Computed values

## C9H11Cl2NO2 (C2/m, No. 12)
r2SCAN+rVV10 results
elastic constant (C46): 0.9 GPa

## fluorcaphite (SrCa4P3O12F)
r2SCAN meta-GGA results
bulk modulus: 93 GPa

## IrTeSe2 (P1, No. 1)
r2SCAN meta-GGA results
electrons per atom (filled shells, Ir 5d): 7.8
band centre from the Fermi level (filled shells, Ir 5d): -3.25 eV
electrons per atom (filled shells, Te 5s): 1.9
band centre from the Fermi level (filled shells, Te 5s): -11.91 eV
electrons per atom (filled shells, Te 5p): 3.9
band centre from the Fermi level (filled shells, Te 5p): -3.87 eV

## Ce2Ni3ZnSi4 (P-4m2)
r2SCAN meta-GGA results
plasma frequency: 2.45 eV
rms Fermi velocity: 2.30 ×10⁵ m/s
resistivity times mean free path: 22.4 ×10⁻¹⁶ Ω m²
lowest plasma frequency: 1.77 eV
highest plasma frequency: 2.72 eV
resistivity times mean free path along best axis: 19.1 ×10⁻¹⁶ Ω m²

## GaHfRh2 (P4/mmm, No. 123)
r2SCAN meta-GGA results
states at the Fermi level: 0.36 per eV per atom

## WNa2O2F4 (Pbcn, No. 60)
r2SCAN meta-GGA results
electrons per atom (filled shells, W 5d): 3.0
band centre from the valence band top (filled shells, W 5d): -3.84 eV
electrons per atom (filled shells, O 2p): 4.7
band centre from the valence band top (filled shells, O 2p): -1.55 eV
electrons per atom (filled shells, F 2p): 5.6
band centre from the valence band top (filled shells, F 2p): -2.91 eV

## Hf5Sn3 (P63/mcm)
r2SCAN meta-GGA results
formation energy: -0.43 eV per atom

## Mg12Ce (I4/mmm, No. 139)
r2SCAN meta-GGA results
formation energy: -0.04 eV per atom